Computed values

r2SCAN gives an O atom (neighbours Ga at 1.94 Å (which has 4 O), Zn at 2.00 Å (4 O), Zn at 2.03 Å (4 O), Zn at 2.09 Å (4 O); 2.73 Å from the defect) at an O vacancy (charge +1; the missing O was bonded to 1 In, 1 Ga and 2 Zn; nearest metals Ga at 1.8 Å, Zn at 2.2 Å, In at 2.5 Å, Zn at 2.6 Å and Zn at 3.2 Å) in amorphous mixed oxide of indium, gallium and zinc in the atomic proportions 1:1:4 (remark: a learned potential made the glass; this form is never the stable one in HSE06) a net s spin on the atom (in its PAW sphere) of 0.006 electrons and a net p spin on the atom (in its PAW sphere) of 0.061 electrons.
r²SCAN+rVV10 gives Al-substituted rutile TiO<sub>2</sub> (16-f.u. supercell, 2 Al_Ti, 1 oxygen vacancy) (most stable candidate in the search, +2% biaxially strained (110) layer with Cm symmetry, rutile prototype axes with b ≥ a) (remark: not checked against measurements; the rutile cell can't hold a distortion that may lower it; for one orientation of the dopants) a lattice constant a of 4.589 Å, a lattice constant b of 4.589 Å, a lattice constant c of 3.000 Å, a volume per formula unit of 31.58 Å³ and a largest deviation of a cell angle from 90° of 0.7 degrees.
r²SCAN+rVV10 predicts that a SrTiO<sub>3</sub>–SrZrO<sub>3</sub> perovskite superlattice with (111) orientation (2 and 2 cation planes in turn, stress-free, space group Pc, pseudocubic axes a ≤ b ≤ c) (remark: not checked against measurements) has a lattice constant a of 3.994 Å, a lattice constant b of 4.006 Å, a lattice constant c of 4.006 Å, a volume per formula unit of 64.09 Å³, a mean bond angle at the anions that join octahedra of 162.6 degrees and a largest deviation of a cell angle from 90° of 0.2 degrees.
HSE06-D3(BJ)//r²SCAN+rVV10 gives the reaction In(py)2* + 3 F* → In vacancy + InF3(py)2(g) (py = pyridine) at a top In atom (originally bonded to 6 F) on InF<sub>3</sub>(01-12) surface (1.17 nm^2 surface supercell) (remark: not checked against measurements; a state may be metastable; crowded by its periodic images) a desorption energy of the etch product of 4.18 eV.
r²SCAN+rVV10 predicts that the reaction Si-Si + NH3 → Si-NH2 + H-Si of one molecule with one Si-Si bond in a-Si:H with 10 at.% H (H<sub>12</sub>Si<sub>108</sub> model) (at one 2.37 Å bond picked as typical, with the attacked Si bonded to 4 Si, and the leaving Si to 4 Si at angles of 90°, 96° and 116° to the bond, with the molecule beside it, before it reacts) (remark: a learned potential made the glass; other bonds change too) has a Bader charge of the attacked Si of -0.02 e, a Bader charge of the leaving Si of -0.02 e, a Bader charge of the molecule's N of -1.42 e and a Bader charge of the transferred H of 0.40 e.
harmonic transition-state theory on RPBE//rev-vdW-DF2 predicts that the reaction Ni(acac)* → Ni(CH3C(O)CHC(CH2)O)* + H* on Ni(111) (acac: acetylacetonate) has a log10 of the forward rate constant in s⁻¹ (200 °C) of -0.3, a log10 of the forward rate constant in s⁻¹ (300 °C) of 1.8, a log10 of the forward rate constant in s⁻¹ (400 °C) of 3.3 and a log10 of the backward rate constant in s⁻¹ (300 °C, per site at unit coverages) of 7.1.
transition-state theory on rev-vdW-DF2//r²SCAN+rVV10 gives the reaction [C5H7O2]* + Ru(cymene)(chd) → [C5H7O2]Ru(cymene)* + chd (Ru(cymene)(chd) = (1,3-cyclohexadiene)(p-cymene)ruthenium) at a full inhibitor layer of acetylacetone (enol) (bound by Hacac + NH2* → C5H7O2* + NH3; 3.4 per nm²) on amorphous Si3N4 with 4.3 NH2 and 4.3 NH per nm² (1.16 nm² cell, gas at 10 Pa) (remark: not checked against measurements; its edge-sharing tetrahedra may be unusually reactive; no saddle was found; one patch of a glass that a learned potential made; the products lie above the transition state; the slab has a lower form; with estimated vibrations) a log10 of the reaction probability per collision (250 °C) of -24.0.
ωB97M-V/C-PCM//B3LYP-D4 predicts that the aqueous cleavage of the Si-O bond of Si(OH)-O at a bridgehead of the cage Si(OSiH2O)3SiH (a cluster model of SiO2) by water (3 further explicit waters, in pure water, associative path) (remark: this method missed its lab check) has a Gibbs energy barrier at 25 °C (largest rise from the reactants or any minimum reached first) of 104.6 kJ/mol and a log10 of the Eyring rate per bond in s⁻¹ (25 °C, in pure water) of -5.5.
DD-r²SCAN predicts that a H interstitial defect neighboring Ge replacing Al in alpha-Al<sub>2</sub>O<sub>3</sub> (R-3c, No. 167) (energetically preferred configuration in each charge state) (remark: the supercell may bias an open shell's anisotropy; not checked against measurements) has a slope of the formation energy with tensile biaxial strain in the (001) plane (charge -1, Fermi level at the valence band top) of -482 meV/% and a slope of the formation energy with tensile strain under uniaxial stress along [100] (charge -1, Fermi level at the valence band top) of -170 meV/%.
optB88-vdW//rev-vdW-DF2 gives splitting of chemisorbed C<sub>2</sub>H<sub>2</sub> into adsorbed CHC and a hydrogen adatom on Si-terminated NbSi<sub>2</sub>(10-12) (remark: the same calculation in rev-vdW-DF2 missed its lab check) an activation barrier from the adsorbed reactant of 0.97 eV and an energy of the transition state relative to the gas-phase reactant of -1.63 eV.
rev-vdW-DF2 predicts that the reaction cyclo[CH2CHCHCHCHCH]* → C6H6* + H* on Si-terminated tetragonal WSi2(112) (remark: this method missed its lab check) has an activation barrier from the adsorbed reactant of 0.86 eV.
binary-encounter-Bethe (BEB) theory on Hartree-Fock orbitals with an ωB97M-V threshold predicts that gaseous InCl(AsH3) (name: (arsine)chloroindium) (remark: not checked against measurements) has a total electron-impact ionization cross section at 70 eV of 12.8 Å², a total electron-impact ionization cross section at 100 eV of 12.0 Å², a total electron-impact ionization cross section at 200 eV of 9.25 Å², a total electron-impact ionization cross section at 500 eV of 5.39 Å² and a total electron-impact ionization cross section at 1000 eV of 3.27 Å².